Computed values

Within r²SCAN, an In atom (bonded to 5 O; 3.65 Å from the defect) at an O vacancy (charge 0; the missing O was bonded to 3 In; nearest metals In at 1.9 Å, In at 2.0 Å, In at 3.0 Å, Zn at 3.3 Å and In at 3.6 Å) in low-density a-InGaZnO$_4$ (ρ = 4.75 g/cm³) (remark: not checked against measurements; a learned potential made the glass; with the core hole its sign may differ) is found to have an initial-state In 1s binding-energy shift (relative to its element's mean in the defect-free film) of -0.21 eV and an initial-state In 1s binding-energy shift (relative to the same atom without the defect) of -0.13 eV.